1. hydroxylated α-Al<sub>2</sub>O<sub>3</sub>(1-102) surface with 4.1 terminal and 4.1 bridging OH groups per nm², surface Al atom (bonded to 5 O, and to C of the adsorbate; 1.6 Å below the adsorbate-free surface's top heavy atom) beside reacted AlMe3 (split into C2H6Al (on Al and O) and CH3 (on Al)), coverage 0.82 × 10¹⁴ cm⁻²: r²SCAN ΔSCF on r²SCAN+rVV10 geometries (remark: its lab check passed, but had no case like this; its calibration, in a metal, may not carry over; other products may be lower) BE(Al 2p3/2) relative to E<sub>vac</sub> of the surface prior to adsorption (single-line experimental calibration) 79.28 eV